{"formula": "Ta4VMo intermetallic", "case": "slab cut parallel to the (110) plane, around 9 Å in thickness", "xc": "TM", "workfunction [eV]": 4.79}
{"formula": "Hf6Sb2As", "sg": "P-62m", "case": "(10-10) surface, 19.4 Å film", "xc": "PBEsol", "workfunction [eV]": 4.04}
{"formula": "rhombohedral Ti2SbTe2", "sg": "No. 166", "case": "free-standing 2D crystal, 2 ML", "xc": "LDA", "workfunction [eV]": 4.99}
{"formula": "rhombohedral Sc2PBi", "sg": "No. 166", "case": "(11-20) facet, 5.7 Å thick", "xc": "BEEF-vdW", "workfunction [eV]": 4.36}
{"formula": "orthorhombic MnAl2Ge (manganese aluminum germanide)", "sg": "No. 63", "case": "(001) facet, 7.9 Å thick", "xc": "LDA", "workfunction [eV]": 3.77}
{"formula": "SrPt2CuSi2 (strontium platinum copper silicide)", "case": "slab cut parallel to the (10-10) plane, thickness t ≈ 11 Å (ordered-cell indices), Co substitution at the outermost Pt sites", "xc": "HSE06", "remark": "doubtful", "workfunction [eV]": 4.29}
{"formula": "tetragonal VMo4Ir5 intermetallic", "sg": "No. 123", "case": "(110) facet, 7.7 Å thick", "xc": "HSE06", "workfunction [eV]": 4.73}
{"formula": "cubic Sc2IrCo intermetallic", "sg": "No. 225", "case": "(110) facet, 6.7 Å thick", "xc": "r2SCAN", "workfunction [eV]": 4.14}
{"formula": "CaIn2Ga2", "sg": "I4/mmm", "case": "(100) surface, 4.6 Å film", "xc": "mTASK", "workfunction [eV]": 3.75}
{"formula": "rhombohedral SrCu intermetallic", "sg": "No. 166", "case": "(11-20) facet, 4.3 Å thick", "xc": "BEEF-vdW", "workfunction [eV]": 2.91}
{"formula": "PtPdTe3Se", "case": "sheet", "xc": "r2SCAN+rVV10", "remark": "doubtful", "workfunction [eV]": 5.33}
{"formula": "monoclinic Hf2S3 (hafnium sulfide)", "sg": "No. 12", "case": "(010) facet, 21.2 Å thick", "xc": "PBEsol", "workfunction [eV]": 4.07}
{"formula": "orthorhombic TiNbMoCo intermetallic", "sg": "No. 44", "case": "(100) facet, 11.1 Å thick", "xc": "HSE06", "workfunction [eV]": 3.92}
{"formula": "Ba2CaReO6", "sg": "I4/m", "case": "(100) surface, 5.9 Å film", "xc": "optB88-vdW", "workfunction [eV]": 2.90}
{"formula": "Ti2W3 intermetallic", "case": "slab cut parallel to the (0001) plane, parent-cubic {111} orientation, thickness of about 9 Å, with replacement of the outermost titanium by germanium", "xc": "PBEsol", "workfunction [eV]": 5.00}
{"formula": "monoclinic Zr2PtGe (zirconium platinum germanide)", "sg": "No. 11", "case": "(010) facet, 7.8 Å thick", "xc": "MS0", "workfunction [eV]": 3.80}
{"formula": "orthorhombic Ag2In intermetallic", "sg": "No. 62", "case": "(100) facet, 11.9 Å thick", "xc": "rev-vdW-DF2", "workfunction [eV]": 4.48}
{"formula": "orthorhombic Ni2Pd4Ge2Si", "sg": "No. 38", "case": "(010) facet, 5.4 Å thick", "xc": "HSE06", "workfunction [eV]": 4.60}
{"formula": "tetragonal Ta4VMn5 intermetallic", "sg": "No. 123", "case": "(101) facet, 5.9 Å thick", "xc": "r2SCAN+rVV10", "workfunction [eV]": 4.03}
{"formula": "trigonal Mg2Sc3Pd4 intermetallic", "sg": "No. 164", "case": "(0001) facet, 8.7 Å thick", "xc": "BEEF-vdW", "workfunction [eV]": 2.97}
{"formula": "tetragonal Ta4Nb4Mo intermetallic", "sg": "No. 139", "case": "(110) facet, 13.8 Å thick", "xc": "HSE06", "workfunction [eV]": 4.80}
{"formula": "cubic LiNbFeSn intermetallic", "sg": "No. 216", "case": "(110) facet, 8.6 Å thick", "xc": "PBEsol", "workfunction [eV]": 3.69}
{"formula": "tetragonal USiS", "sg": "No. 129", "case": "(100) facet, 9.3 Å thick", "xc": "PBEsol", "workfunction [eV]": 3.64}
{"formula": "TaH2", "sg": "Fm-3m", "case": "(111) surface, 5.2 Å film", "xc": "LDA", "workfunction [eV]": 4.65}
{"formula": "monoclinic Fe3Si4 (iron silicide)", "sg": "No. 12", "case": "(010) facet, 7.2 Å thick", "xc": "HISS", "workfunction [eV]": 4.54}
{"formula": "tetragonal SrPdCuGe2 (strontium palladium copper germanide)", "sg": "No. 119", "case": "(100) facet, 8.6 Å thick", "xc": "HSE12", "workfunction [eV]": 3.88}
{"formula": "monoclinic Y6N5F", "sg": "No. 12", "case": "(010) facet, 5.2 Å thick", "xc": "PBEsol", "workfunction [eV]": 2.86}
{"formula": "monoclinic Ca3Pd4Sn2 intermetallic", "sg": "No. 12", "case": "(010) facet, 6.8 Å thick", "xc": "HISS", "workfunction [eV]": 3.52}
{"formula": "Zr2Sn", "sg": "I4/mmm", "case": "(100) surface, 9.3 Å film", "xc": "r2SCAN", "workfunction [eV]": 3.84}
{"formula": "tetragonal ZrMo4 intermetallic", "sg": "No. 87", "case": "(100) facet, 10.7 Å thick", "xc": "SG4", "workfunction [eV]": 4.22}
{"formula": "orthorhombic CrPt5 intermetallic", "sg": "No. 65", "case": "(010) facet, 11.7 Å thick", "xc": "r2SCAN", "workfunction [eV]": 5.44}
{"formula": "hexagonal Mg2Ga intermetallic", "sg": "No. 189", "case": "(10-10) facet, 9.4 Å thick", "xc": "r2SCAN", "workfunction [eV]": 3.30}